First-principles data

Q: What does Meep, on r2SCAN give for LaZn9Al2 (I41/amd, #141)?
A: The wire-grid polarizer extinction ratio at 365 nm is 31.6 dB and the transmission of the wire grid at 365 nm is 75 %.

Q: What does Meep, on r2SCAN+rVV10 give for 4H-NbSe2 (P-6m2, #187)?
A: The wire-grid polarizer extinction ratio at 365 nm is 17.8 dB and the transmission of the wire grid at 365 nm is 72 %.

Task: estimate the Meep, on r2SCAN+U with the gap of HSE06 result for MgV2O6 (P-1, #2).
Answer: wire-grid polarizer extinction ratio at 365 nm 0.2 dB and transmission of the wire grid at 365 nm 96 %

Q: What does Meep, on r2SCAN+rVV10 give for CaGaN (P4/nmm)?
A: The wire-grid polarizer extinction ratio at 365 nm is 14.3 dB and the transmission of the wire grid at 365 nm is 69 %.

Q: What does Meep, on r2SCAN give for CaLa2In3 (P-3m1, #164)?
A: The wire-grid polarizer extinction ratio at 365 nm is 19.8 dB and the transmission of the wire grid at 365 nm is 64 %.

Task: estimate the Meep, on r2SCAN result for Zr2Se3 (C2/m, #12).
Answer: wire-grid polarizer extinction ratio at 365 nm 11.1 dB and transmission of the wire grid at 365 nm 75 %

Task: estimate the Meep, on r2SCAN result for Ba3Ru2O9 (R-3m, #166) (gap: HSE06, wavelength: 365, period: 100, width: 30, height: 150).
Answer: wire-grid polarizer extinction ratio at 365 nm 10.9 dB and transmission of the wire grid at 365 nm 62 %

Q: What does Meep, on r2SCAN give for Sr7Au3 (P63mc)?
A: The wire-grid polarizer extinction ratio at 365 nm is 3.2 dB and the transmission of the wire grid at 365 nm is 39 %.

Task: estimate the Meep, on r2SCAN+rVV10 result for Co(SO4)F (P-1, #2) (gap: own, wavelength: 365, period: 100, width: 30, height: 150).
Answer: wire-grid polarizer extinction ratio at 365 nm 6.6 dB and transmission of the wire grid at 365 nm 71 %

Task: estimate the Meep, on r2SCAN result for La2Cu2Sn (Cmmm, #65).
Answer: wire-grid polarizer extinction ratio at 365 nm 24.0 dB and transmission of the wire grid at 365 nm 65 %

Task: estimate the Meep, on r2SCAN result for Y4ZrSi3 (P-31m, #162).
Answer: wire-grid polarizer extinction ratio at 365 nm 25.8 dB and transmission of the wire grid at 365 nm 65 %

Task: estimate the Meep, on PBEsol result for L21 Ni2TaAl (gap: HSE06, wavelength: 365, period: 100, width: 30, height: 150).
Answer: wire-grid polarizer extinction ratio at 365 nm 49.7 dB and transmission of the wire grid at 365 nm 59 %

Task: estimate the Meep, on r2SCAN result for Ta3NbC4 (Cmmm).
Answer: wire-grid polarizer extinction ratio at 365 nm 17.9 dB and transmission of the wire grid at 365 nm 70 %

Q: What does Meep, on r2SCAN give for SrCa3Ni (P-1, #2)?
A: The wire-grid polarizer extinction ratio at 365 nm is 9.1 dB and the transmission of the wire grid at 365 nm is 51 %.

Q: What does Meep, on r2SCAN+rVV10 give for Ho2InTe (Cmcm)?
A: The wire-grid polarizer extinction ratio at 365 nm is 18.3 dB and the transmission of the wire grid at 365 nm is 68 %.

Q: What does an index that was given by hand give for Ti5Bi4 (I4/m, #87) (gap: HSE06, wavelength: 365, period: 100, width: 30, height: 150) (remark: with an index that was given by hand)?
A: The wire-grid polarizer extinction ratio at 365 nm is 28.3 dB, the transmission of the wire grid at 365 nm is 67 %, the refractive index n of the film at 365 nm is 2.18 and the film extinction coefficient at 365 nm is 2.87.

Task: estimate the an index that was given by hand result for MnAl2Si (P63/mmc, #194) (gap: HSE06, wavelength: 365, period: 100, width: 30, height: 150) (remark: with an index that was given by hand).
Answer: wire-grid polarizer extinction ratio at 365 nm 40.4 dB, transmission of the wire grid at 365 nm 63 %, refractive index n of the film at 365 nm 3.29 and film extinction coefficient at 365 nm 2.97

Task: estimate the Meep, on r2SCAN+rVV10 result for SrRhBi (P21/c).
Answer: wire-grid polarizer extinction ratio at 365 nm 20.9 dB and transmission of the wire grid at 365 nm 65 %

Task: estimate the Meep, on r2SCAN result for ZrNb2C2 (Immm, #71).
Answer: wire-grid polarizer extinction ratio at 365 nm 27.4 dB and transmission of the wire grid at 365 nm 65 %

Q: What does Meep, on r2SCAN with the gap of HSE06 give for VF2 (P42/mnm)?
A: The wire-grid polarizer extinction ratio at 365 nm is 0.0 dB and the transmission of the wire grid at 365 nm is 96 %.

Task: estimate the Meep, on r2SCAN with the gap of HSE06 result for defect chalcopyrite ZnGa2Se4 (I-4, #82).
Answer: wire-grid polarizer extinction ratio at 365 nm 5.9 dB and transmission of the wire grid at 365 nm 87 %

Task: estimate the Meep, on r2SCAN+rVV10 result for AgHgO2 (P21/c).
Answer: wire-grid polarizer extinction ratio at 365 nm 10.5 dB and transmission of the wire grid at 365 nm 69 %

Task: estimate the Meep, on r2SCAN result for K2Mg6Pb3 (P-62m).
Answer: wire-grid polarizer extinction ratio at 365 nm 25.3 dB and transmission of the wire grid at 365 nm 68 %

Task: estimate the Meep, on r2SCAN result for InN (F-43m).
Answer: wire-grid polarizer extinction ratio at 365 nm 7.2 dB and transmission of the wire grid at 365 nm 81 %